First-principles data

compound; space group; system; method; remark; result
Ta; Im-3m; Re on Ta's site next to a vacancy of Ta, in the lowest form on its migration path; r2SCAN meta-GGA; the same calculation in PBEsol missed its lab check; relaxation volume -12.2 Å³
cubic Y2O3; -; (Al_Y–N_O) defect complex, in its lowest form at each charge; DD-r2SCAN; not checked against measurements; relaxation volume (charge 0) -10.2 Å³
4H-SiC; -; (Al_Si–B_Si) defect complex, in its lowest form at each charge; HSE06 hybrid DFT; not checked against measurements; "relaxation volume (charge -1, Fermi level at the valence band top) 0.2 Å³; relaxation volume (charge -1, Fermi level at the conduction band bottom) -0.2 Å³; slope of the formation energy with tensile biaxial strain in the (001) plane (charge -1, Fermi level at the valence band top) 3 meV/%; slope of the formation energy with tensile strain under uniaxial stress along [100] (charge -1, Fermi level at the valence band top, minimum over orientations) -15 meV/%; slope of the formation energy with tensile strain under uniaxial stress along [100] (charge -1, Fermi level at the valence band top, maximum over orientations) 34 meV/%"
monoclinic ZrO2; P21/c; Ga on Zr's site next to Ta on Zr's site, in its lowest form at each charge; HSE06 hybrid DFT; not checked against measurements; "relaxation volume (charge -1, Fermi level at the valence band top) -4.7 Å³; relaxation volume (charge -1, Fermi level at the conduction band bottom) -4.1 Å³"
CuAu-I ordered In0.5Ga0.5As; P-4m2; Y_Ga defect, an ordered alloy, in its lowest form at each charge; r2SCAN meta-GGA; not checked against measurements; "relaxation volume (charge 0) 21.3 Å³; slope of the formation energy with tensile biaxial strain in the (001) plane (charge 0) -118 meV/%; slope of the formation energy with tensile strain under uniaxial stress along [100] of the tetragonal cell (charge 0) -58 meV/%"
Ag; -; complex formed by a substitutional vanadium atom and a vacancy, in the lowest form on its migration path; r2SCAN meta-GGA; "a rival form or path lies close; the same calculation in PBEsol missed its lab check"; relaxation volume -6.2 Å³
MgO; -; (Ga_Mg–H_i) defect complex, in its lowest form at each charge; HSE06 hybrid DFT; "the pair may not be bound; not checked against measurements"; "relaxation volume (charge +2, Fermi level at the valence band top) 5.7 Å³; relaxation volume (charge +2, Fermi level at the conduction band bottom) 26.3 Å³; slope of the formation energy with tensile biaxial strain in the (001) plane (charge +2, Fermi level at the valence band top) -81 meV/%; slope of the formation energy with tensile strain under uniaxial stress along [110] (charge +2, Fermi level at the valence band top, minimum over orientations) -59 meV/%; slope of the formation energy with tensile strain under uniaxial stress along [110] (charge +2, Fermi level at the valence band top, maximum over orientations) -18 meV/%"
zinc-blende GaAs; F-43m; Si on As's site next to a vacancy of As, in its lowest form at each charge; HSE06 hybrid DFT; the pair may not be bound; "relaxation volume (charge -2, Fermi level at the valence band top) -26.3 Å³; relaxation volume (charge -2, Fermi level at the conduction band bottom) -63.8 Å³; slope of the formation energy with tensile biaxial strain in the (001) plane (charge -2, Fermi level at the valence band top, minimum over orientations) 42 meV/%; slope of the formation energy with tensile biaxial strain in the (001) plane (charge -2, Fermi level at the valence band top, maximum over orientations) 324 meV/%; slope of the formation energy with tensile strain under uniaxial stress along [110] (charge -2, Fermi level at the valence band top, minimum over orientations) 14 meV/%; slope of the formation energy with tensile strain under uniaxial stress along [110] (charge -2, Fermi level at the valence band top, maximum over orientations) 166 meV/%"
zinc-blende ZnS; F-43m; Pt_i defect, in the lowest form on its migration path; r2SCAN meta-GGA; not checked against measurements; relaxation volume (charge 0) 23.0 Å³
diamond (C); -; (B_C–Ge_C) defect complex, in its lowest form at each charge; DD-r2SCAN; the pair may not be bound; "relaxation volume (charge -1, Fermi level at the valence band top) 12.5 Å³; relaxation volume (charge -1, Fermi level at the conduction band bottom) 11.7 Å³; slope of the formation energy with tensile biaxial strain in the (001) plane (charge -1, Fermi level at the valence band top) -655 meV/%; slope of the formation energy with tensile strain under uniaxial stress along [110] (charge -1, Fermi level at the valence band top, minimum over orientations) -325 meV/%; slope of the formation energy with tensile strain under uniaxial stress along [110] (charge -1, Fermi level at the valence band top, maximum over orientations) -323 meV/%"
wurtzite ZnO; P63mc; Ir on Zn's site, in its lowest form at each charge; HSE06 hybrid DFT; not checked against measurements; "relaxation volume (charge +3, Fermi level at the valence band top) 17.9 Å³; relaxation volume (charge +3, Fermi level at the conduction band bottom) 25.6 Å³; slope of the formation energy with tensile biaxial strain in the (001) plane (charge +3, Fermi level at the valence band top) -258 meV/%; slope of the formation energy with tensile strain under uniaxial stress along [100] (charge +3, Fermi level at the valence band top) -73 meV/%"
corundum (Al2O3); -; (C_Al–Si_Al) defect complex, in its lowest form at each charge; DD-r2SCAN; not checked against measurements; "relaxation volume (charge +2, Fermi level at the valence band top) -1.6 Å³; relaxation volume (charge +2, Fermi level at the conduction band bottom) 14.5 Å³; slope of the formation energy with tensile biaxial strain in the (001) plane (charge +2, Fermi level at the valence band top) 355 meV/%; slope of the formation energy with tensile strain under uniaxial stress along [100] (charge +2, Fermi level at the valence band top) 125 meV/%"
Ru2Al3; I4/mmm; boron trapped by the aluminum vacancy, the lowest of the inequivalent Al sites, B next to 4 Ru and 1 Al; r2SCAN meta-GGA; rough, from a coarse k-mesh; relaxation volume -3.6 Å³
α-quartz GeO2; P3121; (Al_Ge–V_O) defect complex, in its lowest form at each charge; DD-r2SCAN; not checked against measurements; "relaxation volume (charge +1, Fermi level at the valence band top) -11.9 Å³; relaxation volume (charge +1, Fermi level at the conduction band bottom) -4.3 Å³; slope of the formation energy with tensile biaxial strain in the (001) plane (charge +1, Fermi level at the valence band top) 73 meV/%; slope of the formation energy with tensile strain under uniaxial stress along [100] (charge +1, Fermi level at the valence band top, minimum over orientations) -72 meV/%; slope of the formation energy with tensile strain under uniaxial stress along [100] (charge +1, Fermi level at the valence band top, maximum over orientations) 95 meV/%"
Nb; Im-3m; Ru on Nb's site next to a vacancy of Nb, in the lowest form on its migration path; DFT (PBEsol); this method missed its lab check; relaxation volume -12.8 Å³
β-Si3N4; -; (Hf_Si–Mg_Si) defect complex, in its lowest form at each charge; DD-r2SCAN; not checked against measurements; "relaxation volume (charge -1, Fermi level at the valence band top) 19.5 Å³; relaxation volume (charge -1, Fermi level at the conduction band bottom) 17.2 Å³"